Computed values

Crystal; Space group; System; Theory; Remark; e²qQ/h for ¹⁷O [MHz]; Local spin population from Voronoi analysis [electrons]
monoclinic HfO2; P21/c; C on O's site next to Si on Hf's site, charge -1, spin 1/2, on the O site with 4 Hf at a mean 2.20 Å, about C1 symmetry, nucleus: O with 3 Hf at 2.06 to 2.11 Å, 2.56 Å from the atom with the most spin; r2SCAN on HSE06 geometries; this charge is never the stable one; 1.49; 0.082
monoclinic ZrO2; No. 14; yttrium–niobium complex (Y_Zr–Nb_Zr), charge +1, spin 1/2, about C1 symmetry, nucleus: O with 3 Zr at 2.07 to 2.19 Å, 2.68 Å from the atom with the most spin; r2SCAN on HSE06 geometries; -; 1.15; 0.086